| Formula | Space group | Case | Method | Remark | Result |
|---|---|---|---|---|---|
| Sc<sub>3</sub>As<sub>2</sub>S | P-3m1, No. 164 | - | MACE-MPA-0 (machine-learned potential) | - | bulk modulus 84 GPa |
| SrPtO<sub>3</sub> | Imma, No. 74 | -2% equibiaxial strain in (100) | HSE06 | without LO-TO splitting | highest zone-center phonon frequency 757 cm-1 |